DFT results

Pb2RuSnO6 in P4/mmm by DFT (PBEsol) -> electronic density of states near the Fermi level (within about 0.2 eV) 0.357 states/eV per atom, spin polarisation in the vicinity of the Fermi level 10.79 %, highest spin magnetic moment among all atomic sites 0.788 Bohr magnetons